## Nb₄Pt₂N₃ [P3̄m1], (0001) slab, sites: 1
RPA, on RPBE's structures results
fluorine adsorption energy in the random phase approximation: 0.58 eV